Simulation summary

r2SCAN on r2SCAN+rVV10 geometries predicts that a surface P atom (bonded to 3 In, and to Mo of the adsorbate; 0.3 Å below the adsorbate-free surface's top heavy atom) beside intact adsorbed MoO2Cl2 on bare InP(110) (coverage 0.68 per nm²) has a Bader charge on P in the ground state of -0.84 e and an atoms-in-molecules (AIM) charge on P with the core vacancy present and its charge counted of -0.90 e.